Al_Zr–V_O complex at the 180° (010) domain wall in orthorhombic Pca2_1 ZrO2, for a complex in the +1 charge state at (0, 0, 0) and (-0.25, -0.25, -0.25) of the nonpolar parent cell, 3-fold oxygen site, one complex per 54 Å² of Pbca-like wall, tetragonal distortion inverted, polar layers in registry; r2SCAN on r2SCAN+rVV10 geometries (remark: not checked against measurements; the defect partly reverses its neighbours; the defect changes its form as the wall passes; uncorrected for its images' field, which can attract the wall); unsigned energy difference of the defect between the two domains 0.383 eV
W impurity replacing Hf at the 180° DW on (100) in the polar o-phase (Pca2_1) of HfO2, no sign change of the tetragonal X2⁻ mode, polar layers in register, net charge +2, defect at fractional position (0, 0, 0) of the nonpolar parent, wall area 51 Å² per defect; LDA on r2SCAN+rVV10 geometries (remark: not checked against measurements; uncorrected for its images' field, which can attract the wall); unsigned energy difference of the defect between the two domains 0.007 eV
Ce impurity replacing Hf at the 180° DW on (010) in the polar o-phase (Pca2_1) of Hf0.5Zr0.5O2, tetragonal pattern preserved, polar layers aligned, layered cation ordering alternating along c, charge state 0, defect at (0, 0, 0) in the nonpolar parent cell, one defect per 53 Å² of wall area; HSE06 on r2SCAN+rVV10 geometries (remark: not checked against measurements); unsigned energy difference of the defect between the two domains 0.001 eV
Si in place of Hf at the 180° domain wall on (010) in polar orthorhombic (Pca21) Hf0.5Zr0.5O2, with the tetragonal pattern kept and the polar layers in register, cations ordered in planes that alternate along c, at -1% biaxial strain across the polar axis, charge 0, defect at (0, 0, 0) of the non-polar parent's cell, one defect per 53 Å² of wall; HSE06 on r2SCAN+rVV10 geometries (remark: not checked against measurements); unsigned energy difference of the defect between the two domains 0.000 eV